{"formula": "near-interface Ge_In defect in a-Al₂O₃/In₂O₃(001) (bixbyite)", "case": "3.7 Å away from interface 1, within the bixbyite In₂O₃", "xc": "HSE06 hybrid DFT", "remark": "one site in one model; shallow levels aren't counted", "charge state stable throughout the bixbyite In₂O₃ bandgap [e]": 1}